Calculated properties

Al4Co3Ru [Im-3m] by PBE → calculated band gap 0.00 eV